DFT results

the gas-phase dissociative electron attachment e⁻ + CH2=CMeCOOMe → CH3C(CH2)CO2⁻ + CH3, parent molecule: methyl methacrylate by B2GP-PLYP-D3(BJ)//ωB97X-D3(BJ) (remark: not checked against measurements) → thermochemical reaction threshold ΔE(0 K) 0.27 eV
gas-phase ion-pair formation e⁻ + SiF(NHMe) → Si(NHMe)⁺ + F⁻ + e⁻ by r2SCAN-D4//ωB97X-D3(BJ) (remark: not checked against measurements) → thermochemical reaction threshold ΔE(0 K) 9.73 eV